Simulation summary

According to r2SCAN with spin-orbit coupling, by independent particles and with the shift to HSE06's gap, Ca2Pt3O8 in R-3m (gap: HSE06, wavelength: 589, thickness: 500) has a variation of the optical absorption onset with polarisation (SOC included) of 0.22 eV, an α at 589 nm with spin–orbit interaction of 0 per μm, a solar cell efficiency limit η_max at 500 nm absorber thickness including spin-orbit interaction of 2.0 %, an independent-particle electronic dielectric constant ε∞ with SOC of 4.87 and a constringence including spin-orbit effects of 21.1.
At the r2SCAN+rVV10 level, LaGaTe2 in P2_1/m shows an atomic volume of 29 Å^3/atom.
According to HSE, AsTe2 in C2 has a calculated energy gap of 0.3 eV.
At the HSE level, ordered Mg0.25Cd0.75Te in I-42m shows a calculated energy gap of 2.0 eV.
At the r2SCAN+rVV10 level, La3SbO7 in Cmcm shows a G of 70 GPa and a Young's modulus E of 178 GPa.
At the r²SCAN level, a neutral Al vacancy in EuPd2Al in Pnma shows a net magnetic moment of the vacancy supercell relative to the pristine supercell of -0.14 Bohr magnetons.
At the r2SCAN+rVV10 level, a (011) slab of NiGeSb in Pbca (spin-restricted) shows an E_surf of 1.2 J/m².
At the r2SCAN+D4 level, YTh2 in P-3m1 shows a B0 of 51 GPa.
According to r2SCAN+rVV10, a (10-12) slab of NdAgSn in P6_3mc has an E_surf of 1.2 J/m².
According to GGA-PBEsol, Co5Ga6 in Immm has an average energy of a set of vacancies of 0.76 eV.
According to r²SCAN, a (011) slab of ZrTa3N6 in Pmc2_1 has an E_surf of 2.0 J/m².
According to r2SCAN+rVV10, CuSn15Te16 in R3m has a B0 of 35 GPa.